{"formula": "the reaction Ir(acac)3* → Ir(acac)2* + acac* on Ir(211) precovered with 2.2 B per nm²", "case": "1.82 nm² cell, acac: acetylacetonate", "xc": "RPBE//rev-vdW-DF2", "remark": "DFT didn't follow the whole path", "E_a from the adsorbed reactant [eV]": 1.12, "E_TS − E(gas-phase reactant) [eV]": 1.07}
{"formula": "conversion of the ring species cyclo[CH(O)CHCHCH2CHCH]* to cyclo[CH(O)CHCHCHCHCH]* with release of H* onto Rh(100)", "xc": "optB88-vdW//rev-vdW-DF2", "remark": "the same calculation in rev-vdW-DF2 missed its lab check", "E_a from the adsorbed reactant [eV]": 0.56}
{"formula": "the reaction CH3CH2OH* → CH3CHOH* + H* on Ru(0001) precovered with 0.6 cymene per nm²", "case": "1.59 nm² cell, cymene: p-cymene", "xc": "RPBE//rev-vdW-DF2", "E_a from the adsorbed reactant [eV]": 0.84, "reverse barrier referenced to the products adsorbed separately [eV]": 0.67}
{"formula": "reaction Mo(N(CH3)2)4* → Mo(N(CH3)2)3* + N(CH3)2* on Mo(321) precovered with 5.4 Al per nm²", "case": "surface cell area 1.67 nm²", "xc": "RPBE//rev-vdW-DF2", "remark": "the reactant is unbound in this method, so this means little; the top lies below the separated reactants or products", "E_a from the adsorbed reactant [eV]": -0.06}
{"formula": "the reaction CH3CH* → CH2CH* + H* on Al/Ru-terminated RuAl(110)", "xc": "r²SCAN+rVV10//rev-vdW-DF2", "remark": "the same calculation in rev-vdW-DF2 missed its lab check; the slab's lower magnetic state isn't used", "E_a from the adsorbed reactant [eV]": 0.14}
{"formula": "reaction SiHCl3* → SiHCl2* + Cl* on Si-terminated CoSi2(111) precovered with 2.7 Me-amd per nm²", "case": "1.49 nm² cell, Me-amd: N,N'-dimethylacetamidinate", "xc": "rev-vdW-DF2", "remark": "this method missed its lab check on clean surfaces' barriers; the layer has a lower arrangement that the search missed; the barrier may be too low, as DFT didn't follow the whole path", "E_a from the adsorbed reactant [eV]": 0.80, "E_TS − E(gas-phase reactant) [eV]": 0.38}